Simulation summary

CsCl-type TmTl | PBE | energy of formation -0.29 eV per atom
rhombohedral PtRh$_2$O$_4$ in R-3m | r2SCAN | energy of formation -0.72 eV per atom
CsAgO2 in Cmcm | r2SCAN | calculated least direct gap 1.74 eV
orthorhombic Na$_3$PSe$_2$S$_2$ in P2$_1$2$_1$2 | G0W0 from r2SCAN, before the exciton | calculated band gap by G0W0, before the exciton 3.58 eV
monoclinic CaLa$_2$ZrO$_6$ in P2$_1$/c | r2SCAN | density 5.75 g/cm³ | cohesive energy 6.92 eV/atom
trigonal Cs$_3$Ag(CN)$_2$ in P-3m1 | r2SCAN | net moment 0.00 μB per atom
cubic Cu$_2$S, treated as non-magnetic | r2SCAN | energy of formation -0.12 eV per atom [lab value: Cu2S (orthorhombic): formation enthalpy = -79.5 kJ/mol, or -0.275 eV/atom (298 K)]
LiAlSi2O6 in I-42d | r2SCAN+D4 | calculated band gap 6.27 eV
Pd3Ga in P63/mmc | PBE | net moment 0.00 μB per atom
rhombohedral RbLiLu$_2$O$_4$ in R-3m | r2SCANh | net moment 0.00 μB per atom
cubic KFeO$_3$ in I4$_1$32 | r2SCAN+U | volume 12.2 Å³ per atom
ArC6 in Im-3m | PBE | net moment 0.00 μB per atom
rhombohedral KMg$_4$Sb$_3$ in R-3m | r2SCAN+rVV10 | volume 30.0 Å³ per atom
rhombohedral SbBO$_3$ in R3c | r2SCAN+D4 | density 4.65 g/cm³ | energy above competing phases 79 meV/atom
triclinic Ni$_2$FeCl$_7$ in P-1 | r2SCAN+rVV10 | calculated band gap 0.99 eV
orthorhombic RbCN in Imm2, compare: mixture | RPBE against the same mixture | energy in RPBE above the mixture of its competing phases 0.0 meV per atom